We ran DFT (PBEsol) on a neutral Pt vacancy in MgPt2Ga (space group P4/mmm) (32-atom cell, from the pure elements) and found that its formation energy is 1.82 eV.